First-principles data

Formula	System	Method	Remark	Infrared intensity (per cell, field normal to the surface) [km/mol]
Ge(100)-(2×1):H,OH (one of each per dimer, OH at the same end of every dimer in a row)	band of the O-H stretch of hydrogen-bonded OH bonded to Ge (one mode per cell) at the reacting site after the step O-H* + Hf(NMe2)4 → O-Hf(NMe2)3* + HNMe2, cell covering 1.3 square nanometres	rev-vdW-DF2	not checked against measurements; the product may have lower forms	300
otherwise clean Si(001)-2×1	band of the Si-Si stretch of SiH bonded to Ge and two Si (mixed with the motion of the slab's own bonds; one mode per cell) at the reacting site after the step SiH2* → SiH* + H* (bridging neighbouring atoms of two dimers in one row (Si and Ge)), 2.4 nm² cell	r²SCAN+rVV10	not checked against measurements; this method's intensities are noisy on Si and Ge, and weak ones by twofold or more; the product may have lower forms	0.0